First-principles data

[r²SCANh, of the electrons alone, at long wavelengths] Cs₃Lu₂Ge₃TaTeO₁₆ (space group Cm, #8): refractive index = 1.578, birefringence magnitude = 0.017
[r²SCAN's bands fitted to HSE06's (with spin-orbit coupling)] Au3Ge2Si3P6 (space group I-43m), temperature: 900, bands: hse06, carriers: holes, doping: 19: HSE06+SOC band gap of the bands used = 0.69 eV